DFT results

At the PBEsol level, the band of the O-H stretch of OH bonded to Hf (the highest in wavenumber of 3 such; one mode per cell) at the reacting site before the step Hf-O-H* + GaMe3 → Hf-O-GaMe2* + CH4 (earlier: HfCl4 binds at O-H and loses Cl as HCl, then H2O replaces the grafted group's Cl with OH, releasing HCl (three times)) on hydroxylated α-cristobalite SiO2(101) (single silanols, 4.9 OH/nm²) (lateral cell size 1.6 nm²) shows a d_avg of the bonds involved in the stretching mode of 0.964 Å.